Task: estimate the LDA result for HfO$_2$ in the polar orthorhombic Pca2_1 phase (stress-free, uniform polarization reversal with oxygen crossing the cation planes, through Pbcm) (remark: the same calculation in r2SCAN+rVV10 missed its lab check; real films switch at far lower fields).
Answer: intrinsic coercive field from the path's steepest slope (forward) 18.3 MV/cm and intrinsic coercive field from the path's steepest slope (backward) 18.2 MV/cm

Task: estimate the r2SCAN+rVV10 result for Sr-doped wurtzite ZnO with Sr on 25% of cation sites (zero stress, one Zn$_{36}$Sr$_{12}$O$_{48}$ SQS supercell, coherent switching path through the planar layered-hexagonal structure) (remark: this method missed its lab check; real films switch at far lower fields).
Answer: intrinsic coercive field from the path's steepest slope (forward) 20.0 MV/cm and intrinsic coercive field from the path's steepest slope (backward) 19.5 MV/cm

Q: What does r2SCAN+rVV10 give for polar orthorhombic HfO$_2$ (space group 29) with cation-site Sc at 6.25% and compensating O vacancies on 1.56% of the O sublattice (stress-free, one Hf$_{30}$Sc$_2$O$_{63}$ SQS, homogeneous ferroelectric reversal along the tetragonal-mediated path) (remark: this method missed its lab check; real films switch at far lower fields)?
A: The intrinsic coercive field from the path's steepest slope (forward) is 16.3 MV/cm and the intrinsic coercive field from the path's steepest slope (backward) is 15.6 MV/cm.

Q: What does r2SCAN+rVV10 give for Pca2₁ ZrO$_2$ with 6.25% Al on cation sites and 3.12% F on anion sites (zero stress, single Zr$_{30}$Al$_2$O$_{62}$F$_2$ SQS cell, homogeneous polarization switching with polar and spacer layers interchanged) (remark: this method missed its lab check; real films switch at far lower fields)?
A: The intrinsic coercive field from the path's steepest slope (forward) is 7.2 MV/cm and the intrinsic coercive field from the path's steepest slope (backward) is 4.0 MV/cm.

Task: estimate the r²SCAN result for Lu-doped wurtzite AlN with Lu on 33.3% of cation sites (zero stress, one Al$_{32}$Lu$_{16}$N$_{48}$ SQS supercell, coherent switching path through the planar layered-hexagonal structure) (remark: the same calculation in r2SCAN+rVV10 missed its lab check; real films switch at far lower fields).
Answer: intrinsic coercive field from the path's steepest slope (forward) 20.3 MV/cm and intrinsic coercive field from the path's steepest slope (backward) 20.4 MV/cm

Q: What does LDA give for Pca2₁ Hf$_{0.5}$Zr$_{0.5}$O$_2$ with 6.25% Y on cation sites and 3.12% F on anion sites (stress-free, one Hf$_{15}$Zr$_{15}$Y$_2$O$_{62}$F$_2$ SQS, homogeneous ferroelectric reversal along the tetragonal-mediated path) (remark: the same calculation in r2SCAN+rVV10 missed its lab check; real films switch at far lower fields)?
A: The intrinsic coercive field from the path's steepest slope (forward) is 12.5 MV/cm and the intrinsic coercive field from the path's steepest slope (backward) is 12.3 MV/cm.

Task: estimate the GGA-PBEsol result for Sc,Nb-codoped polar orthorhombic HfO$_2$ (Pca2₁) with 6.25% Sc and 6.25% Nb on the cation sites (stress-free, single Hf$_{28}$Sc$_2$Nb$_2$O$_{64}$ special quasirandom structure, collective polarization reversal through the Pbcm intermediate with oxygen crossing the cation planes) (remark: the same calculation in r2SCAN+rVV10 missed its lab check; real films switch at far lower fields).
Answer: intrinsic coercive field from the path's steepest slope (forward) 17.7 MV/cm and intrinsic coercive field from the path's steepest slope (backward) 17.5 MV/cm

Task: estimate the GGA-PBEsol result for polar orthorhombic Hf$_{0.5}$Zr$_{0.5}$O$_2$ (space group 29) with cation-site Y at 6.25% and compensating O vacancies on 1.56% of the O sublattice ((001) epitaxial film, biaxial strain of +1%, alloy modelled by one Hf$_{15}$Zr$_{15}$Y$_2$O$_{63}$ SQS, spatially uniform switching by oxygen transit through the metal planes, via Pbcm) (remark: the same calculation in r2SCAN+rVV10 missed its lab check; real films switch at far lower fields).
Answer: intrinsic coercive field from the path's steepest slope (forward) 17.1 MV/cm and intrinsic coercive field from the path's steepest slope (backward) 16.5 MV/cm